First-principles data

With r2SCAN meta-GGA, we obtain for tetragonal BaO2 [I4/mmm, tetragonal] a bulk modulus K of 77 GPa. In the lab, it shows a bulk modulus of 105 GPa. Calculations on La2Ti3Si2O13 [P1, triclinic] with r2SCAN meta-GGA yield a volume of 11.9 Å³ per atom. Calculations on Ni9O8F2 [R-3m, rhombohedral] with r2SCAN+U yield a net spin moment of 0.00 μ_B/atom. With r2SCAN meta-GGA, we obtain for Cs2BiCuBr6 [Fm-3m] (no spin) a calculated band-gap energy of 0.87 eV. With r2SCAN+rVV10, we obtain for U5O13 [P2/m] a bulk modulus K of 112 GPa. Calculations on KBiTi2O6 [I4mm, tetragonal] with r2SCAN+rVV10 yield a volume of 12.6 Å³ per atom. With r2SCAN+U, we obtain for AgCrF3 [C2/c, monoclinic] a volume of 13.2 Å³ per atom. With r2SCAN meta-GGA, we obtain for ScHfOs2Ir6 [Amm2, orthorhombic] an E_f of -0.53 eV/atom.